formula & symmetry & system & theory & result \\
\hline
ordered Zn0.8Cd0.2S0.6Se0.4 & #8 & - & Stillinger-Weber (force field) & shear modulus (Hill average) 34.85 GPa; Young's modulus (Hill average) 90.89 GPa; highest zone-centre vibration of the computed cell 450.9 cm⁻¹; energy of mixing from Cd5S3Se2 and Zn5S3Se2 in the Cm structure 10.68 meV/atom \\
ordered Hg0.4Zn0.6S0.8Se0.2 & #8 & neutral Se on the S site (next to 1 Hg and 3 Zn), 30-atom cell, chemical potentials of the pure elements & r2SCAN+D4 & formation energy 0.21 eV \\
WRuIr2O8 & Cmmm & neutral O vacancy (next to 1 Ir, 1 Ru and 1 W), 24-atom cell & DFT-r2SCAN & density of states within about 0.4 eV of the Fermi level 0.299 states/eV per atom \\
Ga2AlN3 & #71 & Ti substitutional on Ga, 1 out of 10 & MACE-MPA-0 (machine-learned potential) & substitution energy -2.85 eV \\